Relaxed structures from a DFT study of Al on Ga's site at the As core of the 30° Shockley partial in GaAs (F-43m)

They can include metastable forms and reference structures, such as a clean host or a free molecule. Learned potentials proposed many of the starting structures, and made any amorphous part.

The defect in the dipole's cell (AlAs288Ga287), relaxed in r2SCAN:
576
Lattice="21.4436 -19.6645 0.9696 20.3312 19.6645 -0.8532 0 0 16.0337" pbc="T T T"
As 12.495 9.408 -0.361
Ga 28.723 10.223 -0.287
As 17.195 6.132 -0.184
As 24.151 6.121 -0.153
Ga 19.517 6.941 -0.152
Ga 26.458 6.935 -0.206
As 19.489 9.394 -0.164
As 26.427 9.387 -0.209
Ga 14.83 10.216 -0.234
Ga 21.806 10.206 -0.158
As 14.856 12.676 -0.206
Ga 24.115 13.477 -0.15
As 21.913 2.851 -0.072
Ga 17.259 3.681 -0.119
Ga 24.218 3.669 -0.098
As 21.806 12.661 -0.122
Ga 17.188 13.488 -0.132
As 24.137 15.931 -0.075
Ga 22.026 0.398 0.045
As 17.252 15.943 -0.046
Ga 19.583 16.778 -0.019
As 12.964 -0.461 0.136
Ga 15.211 0.409 0.055
Ga 26.861 -2.858 0.236
Ga 12.989 -2.92 0.291
As 31.644 -3.585 0.394
Ga 10.73 -6.305 0.47
Ga 31.624 -6.067 0.494
As 10.757 -3.895 0.477
As 8.392 -7.007 0.596
Ga 6.1 -2.901 0.721
Ga 34 -2.807 0.861
As 6.139 -0.427 0.862
Ga 3.901 0.444 0.968
As 41.225 -0.424 1.099
Ga 38.935 0.412 1.16
As 4.22 2.886 1.204
As 34.163 -0.365 1.279
Ga 6.581 3.689 1.267
As 6.637 6.146 1.369
Ga 34.489 3.747 1.505
As 34.526 6.189 1.535
Ga 8.982 6.93 1.556
Ga 11.329 10.255 1.617
As 11.428 2.809 1.681
As 32.19 2.994 1.674
As 13.69 6.131 1.72
Ga 29.909 6.995 1.671
As 29.892 9.435 1.694
As 9.583 -0.621 1.772
Ga 13.744 3.675 1.796
Ga 27.68 3.677 1.849
As 27.622 6.134 1.79
Ga 16.018 6.946 1.805
As 16.001 9.402 1.784
As 22.962 9.388 1.842
Ga 18.327 10.213 1.838
Ga 25.271 10.2 1.804
As 25.263 12.652 1.835
As 18.433 2.857 1.909
As 25.382 2.855 1.91
Ga 20.746 3.67 1.919
As 20.68 6.123 1.861
Ga 22.993 6.935 1.852
As 18.34 12.669 1.874
Ga 20.66 13.487 1.893
As 23.219 -0.42 2.047
As 30.043 -0.409 1.954
Ga 25.52 0.402 2.008
As 20.71 15.943 1.977
Ga 23.026 16.774 1.959
As 16.279 -0.415 2.114
Ga 11.769 0.395 2.075
Ga 18.577 0.408 2.069
As 18.73 -16.789 2.208
Ga 21.042 -15.957 2.176
As 21.043 -3.686 2.19
Ga 16.41 -2.868 2.217
Ga 23.356 -2.871 2.192
As 21.106 -13.502 2.251
Ga 16.498 -12.669 2.312
Ga 23.426 -12.684 2.261
As 16.502 -10.219 2.335
As 23.449 -10.227 2.289
Ga 18.811 -9.405 2.291
Ga 25.774 -9.413 2.332
As 18.789 -6.953 2.274
As 25.768 -6.957 2.306
Ga 21.101 -6.138 2.257
As 14.118 -3.706 2.309
As 28.052 -3.679 2.284
Ga 30.373 -2.821 2.32
Ga 14.157 -6.159 2.353
Ga 28.093 -6.135 2.377
Ga 9.556 -3.012 2.41
Ga 32.17 0.654 2.376
As 30.45 -10.258 2.483
Ga 11.876 -9.441 2.467
As 11.862 -6.998 2.496
As 32.794 -6.934 2.535
Ga 7.234 -6.202 2.615
As 7.25 -3.757 2.67
Ga 7.492 0.415 2.748
Ga 35.136 -6.149 2.757
As 35.191 -3.692 2.843
Ga 37.547 -2.89 2.937
As 2.833 -0.425 2.977
Ga 0.549 0.421 3.036
As 37.791 -0.436 3.146
Ga 35.508 0.367 3.244
As 7.796 2.829 3.26
As 35.617 2.856 3.46
Ga 10.17 3.587 3.607
As 10.164 6.073 3.593
Ga 33.379 6.989 3.56
As 12.495 9.407 3.649
Ga 31.084 3.846 3.689
As 31.05 6.261 3.679
Ga 12.493 6.932 3.698
Ga 28.737 10.223 3.719
As 14.928 2.855 3.844
As 28.841 2.86 3.841
As 17.19 6.126 3.825
Ga 26.465 6.947 3.8
As 19.49 9.393 3.844
As 26.433 9.398 3.797
Ga 14.827 10.221 3.776
As 14.847 12.683 3.806
As 21.918 2.853 3.933
Ga 17.254 3.672 3.894
Ga 24.22 3.67 3.908
As 24.16 6.124 3.854
Ga 19.513 6.938 3.858
Ga 21.808 10.209 3.85
As 21.817 12.666 3.884
Ga 17.18 13.489 3.882
Ga 24.131 13.486 3.857
As 24.181 15.946 3.93
Ga 22.062 0.402 4.042
Ga 28.913 0.38 3.979
As 17.235 15.944 3.974
Ga 19.562 16.775 3.995
As 19.768 -0.418 4.063
As 26.628 -0.422 4.057
Ga 15.059 0.411 4.087
As 22.184 -16.782 4.173
Ga 17.578 -15.964 4.231
Ga 24.513 -15.952 4.185
As 17.578 -3.69 4.218
As 24.531 -3.692 4.22
Ga 19.88 -2.869 4.185
As 12.735 -0.435 4.198
As 17.639 -13.505 4.299
As 24.584 -13.497 4.269
Ga 19.949 -12.683 4.264
Ga 26.916 -12.684 4.332
As 19.965 -10.227 4.292
Ga 22.281 -9.41 4.289
As 15.328 -6.964 4.341
As 22.266 -6.956 4.271
Ga 17.632 -6.142 4.28
Ga 24.586 -6.145 4.295
Ga 12.942 -2.884 4.301
Ga 26.849 -2.866 4.253
As 13.05 -10.24 4.438
As 26.951 -10.222 4.351
Ga 15.349 -9.412 4.351
As 29.299 -6.933 4.408
As 31.66 -3.583 4.399
Ga 29.285 -9.406 4.459
Ga 10.671 -6.142 4.488
Ga 31.63 -6.066 4.5
As 10.638 -3.662 4.501
As 8.384 -6.993 4.604
Ga 6.169 -2.902 4.723
As 6.416 -0.438 4.819
Ga 34.041 -2.845 4.854
Ga 4.09 0.417 4.939
Ga 32.256 0.649 4.86
As 41.153 -0.425 5.129
Ga 38.866 0.415 5.202
As 4.249 2.874 5.202
As 34.38 -0.431 5.274
Ga 6.597 3.678 5.26
As 6.647 6.14 5.365
Ga 34.511 3.752 5.484
As 34.535 6.193 5.544
As 32.228 2.975 5.637
Ga 8.987 6.931 5.557
Ga 11.329 10.257 5.624
As 11.386 2.787 5.713
As 13.678 6.114 5.734
Ga 29.903 7.004 5.71
As 29.89 9.441 5.714
Ga 13.724 3.651 5.814
Ga 27.671 3.682 5.828
As 27.617 6.138 5.798
Ga 16.01 6.937 5.813
As 15.998 9.395 5.79
Ga 18.326 10.208 5.845
Ga 25.27 10.196 5.813
As 25.258 12.646 5.85
As 30.243 -0.351 5.948
As 18.439 2.857 5.915
As 25.375 2.855 5.919
Ga 20.75 3.67 5.926
As 20.682 6.123 5.868
Ga 22.995 6.934 5.857
As 22.961 9.386 5.85
As 18.343 12.664 5.879
Ga 20.663 13.486 5.896
Ga 18.595 0.408 6.041
Ga 25.483 0.401 6.047
As 20.718 15.942 5.975
Ga 23.033 16.781 5.952
As 16.304 -0.421 6.06
As 23.193 -0.423 6.075
As 18.716 -16.787 6.221
Ga 21.032 -15.955 6.188
As 21.04 -3.687 6.205
Ga 16.412 -2.873 6.21
Ga 23.351 -2.873 6.204
As 21.101 -13.5 6.261
Ga 16.504 -12.666 6.318
Ga 23.421 -12.676 6.271
As 16.504 -10.217 6.348
As 23.45 -10.22 6.297
Ga 18.812 -9.404 6.302
Ga 25.777 -9.406 6.343
As 18.788 -6.952 6.288
As 25.776 -6.947 6.314
Ga 14.162 -6.162 6.346
Ga 21.099 -6.139 6.27
As 14.12 -3.709 6.286
As 28.076 -3.659 6.288
Ga 30.402 -2.784 6.318
Ga 11.627 0.386 6.271
Ga 11.877 -9.444 6.441
As 11.865 -7.003 6.437
Ga 28.105 -6.121 6.384
As 30.451 -10.257 6.489
As 32.79 -6.932 6.546
Ga 7.228 -6.214 6.634
Ga 9.524 -3.008 6.626
As 7.226 -3.774 6.716
Ga 35.131 -6.146 6.777
As 35.176 -3.688 6.879
As 2.872 -0.417 6.915
Ga 7.352 0.436 6.948
Ga 37.527 -2.878 6.958
Ga 0.582 0.421 6.992
As 37.707 -0.418 7.202
As 9.518 -0.614 7.256
Ga 35.412 0.444 7.334
As 7.758 2.855 7.288
As 35.6 2.902 7.48
Ga 10.148 3.606 7.63
As 10.155 6.085 7.604
Ga 33.372 6.994 7.567
Ga 31.086 3.727 7.675
As 31.07 6.18 7.677
Ga 12.489 6.936 7.707
As 12.495 9.409 7.656
Ga 28.723 10.223 7.73
As 28.814 2.884 7.839
As 17.196 6.133 7.833
Ga 26.458 6.935 7.811
As 26.427 9.387 7.807
Ga 14.83 10.216 7.783
As 14.856 12.677 7.811
Ga 29 0.44 7.912
As 14.949 2.853 7.851
As 21.913 2.851 7.945
Ga 17.262 3.682 7.898
Ga 24.218 3.669 7.919
As 24.152 6.121 7.864
Ga 19.517 6.941 7.865
As 19.49 9.395 7.853
Ga 21.806 10.207 7.859
As 21.806 12.661 7.895
Ga 17.188 13.488 7.885
Ga 24.116 13.477 7.867
As 24.138 15.932 7.942
As 26.7 -0.41 8.033
As 17.252 15.943 7.971
Ga 19.583 16.778 7.998
As 19.725 -0.416 8.082
Ga 15.216 0.414 8.069
Ga 22.026 0.399 8.062
As 22.193 -16.783 8.172
Ga 17.579 -15.959 8.247
Ga 24.521 -15.954 8.182
As 17.561 -3.685 8.229
As 24.541 -3.684 8.226
Ga 19.866 -2.867 8.195
As 12.97 -0.455 8.158
As 17.638 -13.501 8.31
As 24.587 -13.499 8.268
Ga 19.949 -12.682 8.275
Ga 26.921 -12.693 8.333
As 19.969 -10.226 8.301
Ga 22.285 -9.408 8.299
As 22.272 -6.954 8.279
Ga 17.619 -6.139 8.29
Ga 24.592 -6.139 8.302
Ga 12.988 -2.917 8.305
Ga 26.861 -2.858 8.253
As 13.028 -10.22 8.447
As 26.952 -10.229 8.357
Ga 15.337 -9.411 8.361
As 15.312 -6.959 8.353
As 29.295 -6.935 8.417
As 31.644 -3.585 8.411
Ga 29.284 -9.409 8.466
Ga 10.73 -6.306 8.487
Ga 31.624 -6.066 8.511
As 10.758 -3.896 8.494
As 8.393 -7.008 8.613
Ga 6.101 -2.9 8.738
Ga 34 -2.807 8.877
As 6.141 -0.426 8.877
Ga 3.903 0.444 8.984
As 41.225 -0.423 9.116
Ga 38.935 0.412 9.177
As 4.22 2.886 9.221
As 34.163 -0.365 9.296
Ga 6.581 3.689 9.283
As 6.637 6.146 9.385
Ga 34.489 3.747 9.522
As 34.526 6.189 9.552
Ga 8.981 6.933 9.571
Ga 11.329 10.256 9.633
As 11.428 2.81 9.698
As 32.19 2.994 9.691
As 13.69 6.132 9.737
Ga 29.909 6.995 9.688
As 29.892 9.435 9.711
As 9.585 -0.621 9.781
Ga 13.744 3.676 9.813
As 27.622 6.134 9.807
Ga 16.018 6.946 9.822
As 16.002 9.403 9.801
Ga 25.271 10.201 9.821
As 18.433 2.857 9.927
As 25.382 2.855 9.927
Ga 20.746 3.671 9.937
Ga 27.68 3.677 9.866
As 20.68 6.123 9.878
Ga 22.993 6.935 9.869
As 22.962 9.388 9.859
Ga 18.327 10.213 9.855
As 18.341 12.669 9.891
As 25.264 12.652 9.852
Ga 20.66 13.487 9.91
As 30.043 -0.409 9.971
Ga 25.52 0.402 10.025
As 20.71 15.943 9.994
Ga 23.026 16.775 9.975
As 16.279 -0.415 10.13
As 23.219 -0.42 10.064
Ga 11.769 0.396 10.092
Ga 18.576 0.408 10.086
As 18.73 -16.789 10.225
Ga 21.042 -15.957 10.192
As 21.043 -3.686 10.207
Ga 16.409 -2.867 10.234
Ga 23.356 -2.871 10.208
As 21.106 -13.502 10.268
Ga 16.498 -12.669 10.329
Ga 23.426 -12.684 10.278
As 23.45 -10.227 10.306
Ga 18.811 -9.405 10.307
Ga 25.774 -9.413 10.349
As 18.789 -6.953 10.291
As 25.768 -6.957 10.323
Ga 21.101 -6.138 10.274
As 14.116 -3.703 10.326
As 28.052 -3.679 10.301
Ga 30.373 -2.821 10.337
As 16.502 -10.219 10.352
Ga 14.156 -6.157 10.37
Ga 28.093 -6.134 10.394
Ga 9.557 -3.01 10.425
Ga 32.17 0.654 10.393
As 30.449 -10.256 10.499
Ga 11.876 -9.441 10.484
As 11.862 -6.997 10.513
As 32.794 -6.933 10.552
Ga 7.234 -6.201 10.632
As 7.252 -3.756 10.687
Ga 35.136 -6.149 10.773
Ga 7.496 0.416 10.764
As 35.191 -3.692 10.859
Ga 37.547 -2.889 10.954
As 2.834 -0.425 10.993
Ga 0.549 0.421 11.053
As 37.791 -0.436 11.163
Ga 35.508 0.366 11.26
As 7.796 2.83 11.276
As 35.617 2.856 11.477
Ga 10.169 3.595 11.62
As 10.163 6.077 11.608
Ga 33.379 6.989 11.577
Ga 31.084 3.846 11.706
As 31.05 6.261 11.696
Ga 12.493 6.933 11.715
As 12.495 9.407 11.666
Ga 28.737 10.224 11.736
As 17.19 6.126 11.842
Ga 26.465 6.947 11.816
As 26.433 9.399 11.814
Ga 14.827 10.221 11.793
As 14.847 12.684 11.823
As 14.926 2.854 11.861
As 28.841 2.86 11.858
Ga 17.253 3.672 11.911
Ga 24.22 3.67 11.925
As 24.16 6.124 11.871
Ga 19.513 6.938 11.875
As 19.49 9.393 11.861
Ga 21.808 10.209 11.867
As 21.817 12.666 11.901
Ga 17.18 13.489 11.898
Ga 24.131 13.486 11.874
As 24.182 15.946 11.947
Ga 28.913 0.38 11.996
As 21.917 2.853 11.95
As 17.235 15.944 11.991
Ga 19.562 16.775 12.012
As 19.767 -0.418 12.08
As 26.628 -0.422 12.074
Ga 15.059 0.41 12.103
Ga 22.061 0.402 12.059
As 22.184 -16.782 12.19
Ga 17.578 -15.964 12.248
Ga 24.512 -15.951 12.201
As 17.578 -3.69 12.235
As 24.531 -3.692 12.236
Ga 19.879 -2.869 12.202
As 12.731 -0.429 12.219
As 17.639 -13.505 12.315
As 24.584 -13.497 12.285
Ga 19.949 -12.683 12.281
Ga 26.916 -12.684 12.349
As 19.965 -10.227 12.309
Ga 22.281 -9.41 12.306
As 22.266 -6.956 12.288
Ga 17.631 -6.142 12.296
Ga 24.586 -6.145 12.311
Ga 12.941 -2.88 12.318
Ga 26.849 -2.866 12.27
As 26.951 -10.222 12.368
Ga 15.349 -9.412 12.368
As 15.328 -6.963 12.358
As 29.299 -6.932 12.425
As 31.66 -3.583 12.416
As 13.05 -10.24 12.455
Ga 29.285 -9.405 12.476
Ga 10.672 -6.14 12.505
Ga 31.63 -6.065 12.517
As 10.637 -3.659 12.519
As 8.385 -6.992 12.621
Ga 6.169 -2.901 12.739
As 6.417 -0.437 12.835
Ga 34.041 -2.845 12.87
Ga 32.256 0.649 12.877
Ga 4.09 0.417 12.955
As 41.153 -0.425 13.146
Ga 38.866 0.415 13.219
As 4.248 2.874 13.219
As 34.38 -0.431 13.291
Ga 6.596 3.678 13.277
As 6.647 6.139 13.382
Ga 34.511 3.752 13.501
As 34.535 6.193 13.561
Ga 8.986 6.931 13.574
Ga 11.329 10.257 13.641
As 11.378 2.782 13.72
As 32.228 2.974 13.654
Ga 29.903 7.004 13.726
As 29.89 9.442 13.731
Ga 13.717 3.649 13.83
Ga 27.671 3.682 13.844
As 13.677 6.113 13.75
As 27.617 6.138 13.815
Ga 16.009 6.935 13.83
As 15.998 9.394 13.807
Ga 25.27 10.197 13.83
As 18.438 2.857 13.932
As 25.375 2.855 13.936
Ga 20.749 3.67 13.943
As 20.682 6.123 13.885
Ga 22.995 6.934 13.874
As 22.961 9.386 13.867
Ga 18.325 10.207 13.862
As 25.258 12.647 13.866
As 18.343 12.664 13.895
Ga 20.663 13.486 13.913
As 30.243 -0.351 13.965
As 20.718 15.942 13.991
Ga 23.033 16.781 13.968
As 16.302 -0.421 14.078
As 23.193 -0.423 14.092
Ga 18.593 0.408 14.058
Ga 25.483 0.401 14.064
As 18.716 -16.787 14.238
Ga 21.031 -15.955 14.204
As 21.04 -3.687 14.222
Ga 16.411 -2.873 14.227
Ga 23.351 -2.873 14.221
As 21.101 -13.5 14.278
Ga 16.504 -12.666 14.335
Ga 23.421 -12.676 14.288
As 23.45 -10.22 14.314
Ga 18.812 -9.404 14.319
As 18.787 -6.952 14.305
As 25.776 -6.947 14.331
Ga 21.099 -6.139 14.286
As 14.119 -3.709 14.303
As 28.076 -3.659 14.305
Ga 30.402 -2.784 14.336
Al 11.62 0.386 14.288
As 16.504 -10.217 14.365
Ga 25.777 -9.406 14.36
Ga 14.162 -6.162 14.363
Ga 28.105 -6.121 14.401
As 30.451 -10.257 14.506
Ga 11.877 -9.444 14.458
As 11.865 -7.002 14.454
As 32.79 -6.932 14.563
Ga 9.521 -3.002 14.645
Ga 7.229 -6.213 14.651
As 7.225 -3.772 14.733
Ga 35.13 -6.147 14.794
As 35.176 -3.688 14.895
As 2.872 -0.417 14.931
Ga 37.527 -2.878 14.975
Ga 0.582 0.421 15.009
Ga 7.349 0.433 14.967
As 37.707 -0.418 15.219
As 9.518 -0.607 15.283
As 7.756 2.853 15.305
Ga 35.412 0.444 15.351
As 35.6 2.901 15.497
Ga 10.147 3.604 15.643
As 10.155 6.083 15.621
Ga 33.372 6.994 15.584
Ga 31.086 3.728 15.692
As 31.07 6.18 15.694
Ga 12.489 6.934 15.724
Ga 29 0.44 15.929
As 14.946 2.849 15.866
As 28.814 2.884 15.856
As 26.7 -0.41 16.05
As 19.724 -0.416 16.098
As 22.193 -16.783 16.189
Ga 24.521 -15.954 16.199
As 17.561 -3.685 16.245
As 24.541 -3.684 16.243
Ga 19.866 -2.867 16.211
Ga 17.579 -15.959 16.264
As 17.638 -13.501 16.327
As 24.587 -13.499 16.285
Ga 19.949 -12.682 16.292
As 19.969 -10.226 16.318
Ga 22.285 -9.408 16.316
As 22.272 -6.953 16.296
Ga 17.619 -6.139 16.307
Ga 24.592 -6.139 16.318
Ga 26.921 -12.694 16.35
As 26.952 -10.23 16.374
Ga 15.337 -9.411 16.377
As 15.312 -6.959 16.369
As 29.295 -6.936 16.435
As 13.028 -10.22 16.463
Ga 29.284 -9.41 16.483
